DFT results

Ga1 Li1 O6 Ti2 in P4/mmm was studied in SevenNet-0 (machine-learned potential), where its lowest zone-center optical phonon frequency (negative if imaginary) equals -284.3 1/cm.
Al3 As2 In1 P2 in Pmm2 (+1.5% biaxial strain in the (010) plane) was studied in DFT (PBEsol), where its mh* (harmonic average over directions) equals 0.231 m_0, its strain energy Es equals 4.634 meV per atom and its ⟨σ∥⟩ (tension positive) equals 2.165 GPa.
In experiments on CoAl (Pm-3m), the Young's modulus is 294 GPa (B2). B2 CoAl was studied in DFT (PBEsol), where its DOS within ~0.2 eV of EF equals 0.406 states/eV per atom, its polycrystalline shear modulus in the Voigt-Reuss-Hill approximation equals 118.9 GPa, its E_VRH equals 296.3 GPa, its C11 equals 303.9 GPa, its C12 equals 139.6 GPa and its C44 equals 152.4 GPa.
delta-TiN was studied in r2SCAN meta-GGA (remark: without LO-TO splitting), where its highest optical phonon frequency at Γ equals 525 1/cm.
Cd2 S1 Se1 in R-3m (on the lattice of Sn2SSe) was studied in DFT (PBEsol), where its ⟨dNN⟩ equals 2.900 Å and its avg. NN distance at the Cd site (6 neighbors) equals 2.918 Å.
As2 S1 Te2 in R3m was studied in PBE+D3(BJ), where its heat of formation equals -0.05 eV/atom.
WTi2VO8 in Pmmm (-1.5% uniaxial strain along [100]) was studied in SCAN, where its DOS within ~0.4 eV of EF equals 0.364 states/eV per atom, its spin polarisation near the Fermi level equals 60.28 % and its maximum local spin moment equals 1.360 μ_B.
Within HSE06 hybrid DFT, a sheet of PtTe2 is found to have an ionization energy of 5.08 eV.